First-principles data

crystal  system  functional  remark  result
aqueous PAA/HF oxidation of the edge SiF₂-Si bond on an H-terminated Si10 cage representing Si(100)  extra explicit H2O: 3, etchant: 1 M and preassociated, oxidation: multistep  r2SCAN-D4/SMD//B3LYP-D4  this method missed its lab check  ΔG(separated reactants → reactant complex) at 25 °C 22.7 kJ/mol; Gibbs free energy of the first transition state (Si-O bond formation and H transfer) relative to the separated reactants at 25 °C 36.1 kJ/mol; ΔGIM relative to the sum of the isolated reactants (adduct intermediate, T = 25 °C) 30.2 kJ/mol; G_rel of TS2 (Si–O formation, Si–Si and O–O scission, 2 × H transfer, 25 °C, zero at isolated reactants) 21.8 kJ/mol; ΔG(separated reactants → product complex) at 25 °C -499.2 kJ/mol
solution-phase (water) cleavage of Ge-H in cluster GeH(SiH₃)₂-H representing SiGe, by H2O aided by NH₃  with 3 extra water molecules treated explicitly, 1 mol L⁻¹ etchant, direct pathway involving no adduct  PBE0-D3(BJ)/SMD//B3LYP-D4  this method missed its lab check  ΔG(separated reactants → reactant complex) at 25 °C 28.3 kJ/mol; ΔG(separated reactants → TS) at 25 °C for Ge–H rupture accompanied by Ge–O formation and H transfer 135.3 kJ/mol; ΔG(separated reactants → product complex) at 25 °C 35.9 kJ/mol